Calculated properties

compound & case & method & heat of adsorption [kJ/mol] & barrier through the crystal [RT] & log10 of the Henry constant in mmol/(g bar) \\
\hline
SiO$_2$ (framework type CAN) at T = 285 K and p = 1.5 bar & pure Xe & PBE-D4 & 38.4 & 0.142 & 3.22 \\